Crystal  Space group  Case  Functional  Result
Fe3Cu3Zn2 intermetallic  P4/mmm, #123  (103) slab  r2SCAN  specific surface energy 1.8 J/m²
AlBO3  P-62c, #190  -  r2SCAN  total magnetic moment per atom 0.0 Bohr magnetons per atom